Calculated properties

Q: What does transition-state theory on rev-vdW-DF2//r²SCAN+rVV10 give for the reaction Hf(NMe2)4 → HfC8H24N4(H)* (in which the surface's O-H bond parts, with what it took from the surface in brackets; Hf(NMe2)4 = tetrakis(dimethylamido)hafnium) at a full inhibitor layer of FC6H4NH2 (bound by FC6H4NH2 + OH* → C6H5NF* + H2O; 3.3 per nm²), less one molecule per cell, on amorphous HfO$_{2}$ with 6.7 OH/nm² (cell footprint 1.19 nm², gas pressure set to 10 Pa) (remark: not checked against measurements; from a constrained structure, not a true saddle; one patch of a glass that a learned potential made; the product can fall back, so it assumes a further step that takes 1 s; with estimated vibrations)?
A: The log10 of the net rate per site in s⁻¹, ignoring competing reactions (150 °C) is -8.1, the log10 of the net rate per site in s⁻¹, ignoring competing reactions (250 °C) is -10.5 and the log10 of the net rate per site in s⁻¹, ignoring competing reactions (350 °C) is -12.1.

Q: What does transition-state theory on r²SCAN+rVV10 give for the reaction C2H5S2* → C2H4 + HS* + S* at a full inhibitor layer of 1,2-ethanedithiol (bound by ethanedithiol → C2H5S2* + ½ H2; 3.4 per nm²) on bare TiN(100) (1.78 nm² cell) (remark: this method missed its lab check on layers' densities and losses; a structure isn't fully relaxed; the reference surface relaxed to a lower form; with estimated vibrations)?
A: The Arrhenius activation energy of the forward reaction (250 °C) is 1.66 eV, the log10 of the prefactor of the forward reaction in s⁻¹ (250 °C) is 14.6, the log10 of the rate constant of the forward reaction in s⁻¹ (250 °C) is -1.4 and the log10 of the forward rate per site in s⁻¹, ignoring the reverse reaction (250 °C) is -1.4.

Task: estimate the HSE06-D3(BJ)//r²SCAN+rVV10 result for the reaction Ru(tmm)(CO)3 → Ru(tmm)(CO)2* + CO (Ru(tmm)(CO)3 = tricarbonyl(trimethylenemethane)ruthenium) at a full inhibitor layer of octylphosphonic acid (bound by OctPO3H2 + OH* → PC8H18O3* + H2O; 4.1 per nm²), less one molecule per cell, on amorphous SiO2 with 4.1 OH per nm² (1.45 nm² cell) (remark: not checked against measurements; a higher saddle may lie on the way; from a constrained structure, not a true saddle; one patch of a glass that a learned potential made; the reference layer relaxed to a lower form; the slab has a lower form).
Answer: transition-state energy (relative to the separated reactants) 1.96 eV, activation barrier (from the adsorbed state) 2.51 eV and shift of the transition-state energy by the inhibitor (inhibited less uninhibited surface, each at its best site) 1.02 eV